With ωB97M-V//r2SCAN+rVV10, we obtain for the reaction [C8H17O3P]H* + HfCp(NMe2)3 → [C8H17O3P]Hf(C5H5)(NMe2)2* + HNMe2 (HfCp(NMe2)3 = (cyclopentadienyl)tris(dimethylamido)hafnium) at a full inhibitor layer of octylphosphonic acid (bound by OctPO3H2 + OH* → PC8H18O3* + H2O; 4.1 per nm²), less one molecule per cell, on a-SiO₂ slab with 4.1 surface OH per nm² (1.45 nm² supercell) (remark: not checked against measurements; one patch of a glass that a learned potential made; the reference layer relaxed to a lower form; the slab has a lower form) a reaction energy (from the separated reactants to the separated products) of -0.97 eV.
With RPBE//r2SCAN+rVV10, we obtain for the reaction Hf(OtBu)4 → C16H35HfO4* + H* (by C-H scission; Hf(OtBu)4 = tetrakis(tert-butoxo)hafnium) on clean NiAl(110) (0.92 nm² supercell) (remark: not checked against measurements) a reaction energy (from the separated reactants to the adsorbed products) of 3.43 eV.
With rev-vdW-DF2//r2SCAN+rVV10, we obtain for the reaction Mo(cht)(CO)3 → C10H7MoO3* + H* (by C-H scission, on the surface's metal atoms; Mo(cht)(CO)3 = tricarbonyl(cycloheptatriene)molybdenum) at a full inhibitor layer of acetylacetone (enol) (bound by Hacac → C5H7O2* + ½ H2; 3.4 per nm²), less one molecule per cell, on bare TiN(100) (1.78 nm² cell) (remark: not checked against measurements; a product has no bond to the surface, and might desorb) a reaction energy (from the separated reactants to the adsorbed products) of 0.69 eV.
Calculations on the reaction HfCl4 → HfCl3* + Cl* at a full inhibitor layer of butyltrihydroxysilane (bound by Si(nBu)(OH)3 → SiC4H11O3* + ½ H2; 5.1 per nm²) on bare (0001) face of ruthenium (1.57 nm² supercell) with r2SCAN+rVV10 (remark: not checked against measurements; the inhibitors move aside, over an unknown barrier) yield a reaction energy (from the separated reactants to the adsorbed products) of -0.74 eV.
Calculations on the reaction Ru(cymene)(chd·H)* + H2 → Ru(chd·H)(H2)* + cymene (with the co-reactant's H-H bond parted) on AlN(0001), with NH2 on three in four of the top Al atoms and NH3 on the rest, carrying the product of N-H* + Ru(cymene)(chd) → N-Ru(cymene)(chd·H)* (1.00 nm² supercell) with r2SCAN+rVV10 (remark: not checked against measurements; the polar slab has an unscreened field; the precursor's own reaction is doubtful; the reference surface relaxed to a lower form) yield a reaction energy (from the separated reactants to the adsorbed products) of -1.13 eV, a reaction energy (from the separated reactants to the separated products) of -0.44 eV and a desorption energy of the gaseous product of 0.68 eV.
With optB88-vdW//r2SCAN+rVV10, we obtain for the reaction Ru(dmbd)(CO)3 → Ru(dmbd)(CO)2* + CO (Ru(dmbd)(CO)3 = tricarbonyl(2,3-dimethylbutadiene)ruthenium) on a-Si₂N₂O with mixed termination (1.7 NH₂ + 3.4 OH + 3.4 NH per nm²) (1.18 nm² supercell) (remark: not checked against measurements; its edge-sharing tetrahedra may be unusually reactive; one patch of a glass that a learned potential made; the slab has a lower form) a reaction energy (from the separated reactants to the adsorbed products) of 0.44 eV, a reaction energy (from the separated reactants to the separated products) of 0.70 eV and a desorption energy of the gaseous product of 0.26 eV.
Calculations on the reaction [C6H6N]* + MoO2Cl2 → Cl* + [C6H6N]MoO2Cl at a full inhibitor layer of aniline (bound by aniline → C6H6N* + ½ H2; 3.9 per nm²) on Mo(110) with a (2×1) overlayer of 0.5 ML O in threefold hollow sites (1.82 nm² supercell) with optB88-vdW//r2SCAN+rVV10 (remark: not checked against measurements) yield a reaction energy (from the separated reactants to the adsorbed products) of -0.42 eV and a reaction energy (from the separated reactants to the separated products) of 0.32 eV.
With rev-vdW-DF2//r2SCAN+rVV10, we obtain for the reaction C4H9O3P* + H* + H2O → BuPO3H2 + OH* at a full inhibitor layer of butylphosphonic acid (bound by BuPO3H2 → PC4H10O3* + H*; 2.8 per nm²) on wurtzite-structure (B4) CoO(0001) with 5.7 bridging OH per nm², standing in for the native oxide of cobalt (1.40 nm² supercell) (remark: r2SCAN+rVV10 missed its lab check on layers' densities and losses; other bonds change too; this method nearly closes the oxide's gap) a reaction energy (from the separated reactants to the separated products) of 1.53 eV.
With HSE06-D3(BJ)//r2SCAN+rVV10, we obtain for the reaction RuCp2 → Ru(C5H5)* + C5H5* (opening one of the surface's Si-N bonds; RuCp2 = bis(cyclopentadienyl)ruthenium) on amorphous Si₃N₄ slab terminated by F (4.3 per nm²) and NH (4.3 per nm²) (1.16 nm² supercell) (remark: not checked against measurements; its edge-sharing tetrahedra may be unusually reactive; one patch of a glass that a learned potential made; the slab has a lower form) a reaction energy (from the separated reactants to the adsorbed products) of 2.01 eV.
Calculations on the reaction Ru(EtCp)(dmpd) → C14H19Ru* + H* (by C-H scission; Ru(EtCp)(dmpd) = (2,4-dimethylpentadienyl)(ethylcyclopentadienyl)ruthenium) at a full inhibitor layer of 3-hexyne (bound by hexyne → C6H9* + ½ H2; 2.7 per nm²) on bare (111) face of copper (1.48 nm² supercell) with optB88-vdW//r2SCAN+rVV10 (remark: not checked against measurements; a product has no bond to the surface, and might desorb; the inhibitors move aside, over an unknown barrier) yield a reaction energy (from the separated reactants to the adsorbed products) of 0.61 eV.
With rev-vdW-DF2//r2SCAN+rVV10, we obtain for the reaction Mo(CO)6 → Mo(CO)5* + CO on Si(110), with one H on each top Si atom (1.25 nm² cell) (remark: not checked against measurements) a reaction energy (from the separated reactants to the adsorbed products) of 0.57 eV, a reaction energy (from the separated reactants to the separated products) of 0.68 eV and a desorption energy of the gaseous product of 0.11 eV.
With optB88-vdW//r2SCAN+rVV10, we obtain for the reaction MoO2Cl2 → MoO2Cl* + Cl* at a full inhibitor layer of aniline (bound by aniline + OH* → C6H6N* + H2O; 3.3 per nm²), less one molecule per cell, on hydroxylated hexagonal La₂O₃(0001) (10.0 OH/nm²) (1.20 nm² supercell) (remark: not checked against measurements; the slab has a lower form; the surface has many forms, and lower ones may exist) a reaction energy (from the separated reactants to the adsorbed products) of -1.55 eV.
Calculations on the reaction O-[C3H9Si]* + HfCl4 → O-HfCl3* + [C3H9Si]Cl at a full inhibitor layer of (dimethylamino)trimethylsilane (bound by SiMe3(NMe2) + H* → SiC3H9* + C2H7N; 2.8 per nm²) on hydroxylated wz-ZnO(0001) slab with a bridging OH surface density of 5.6 nm⁻² (1.44 nm² supercell) with ωB97M-V//r2SCAN+rVV10 (remark: not checked against measurements; the polar slab has an unscreened field) yield a reaction energy (from the separated reactants to the separated products) of -1.58 eV.
With r2SCAN+rVV10, we obtain for the reaction Mo(CO)6 → Mo(CO)5* + CO on aminated m-HfO₂(001) with 3.8 bridging NH₂/nm² and 3.8 bridging OH/nm² (1.06 nm² supercell) (remark: not checked against measurements; the slab has a lower form) a reaction energy (from the separated reactants to the adsorbed products) of 0.07 eV, a reaction energy (from the separated reactants to the separated products) of 0.40 eV and a desorption energy of the gaseous product of 0.34 eV.
With rev-vdW-DF2//r2SCAN+rVV10, we obtain for the reaction [C8H17S]* + MoCl5 → Cl* + [C8H17S]MoCl4 at a full inhibitor layer of 1-octanethiol (bound by OctSH → C8H17S* + ½ H2; 6.1 per nm²) on bare (110) face of tungsten (1.48 nm² supercell) (remark: not checked against measurements; other bonds change too) a reaction energy (from the separated reactants to the adsorbed products) of 1.01 eV.
Calculations on the reaction Ru(dmbd)(CO)3 → Ru(dmbd)(CO)2* + CO (Ru(dmbd)(CO)3 = tricarbonyl(2,3-dimethylbutadiene)ruthenium) on bare a-Al₂O₃ (1.11 nm² supercell) with optB88-vdW//r2SCAN+rVV10 (remark: not checked against measurements; one patch of a glass that a learned potential made) yield a reaction energy (from the separated reactants to the adsorbed products) of -0.33 eV, a reaction energy (from the separated reactants to the separated products) of 0.07 eV and a desorption energy of the gaseous product of 0.41 eV.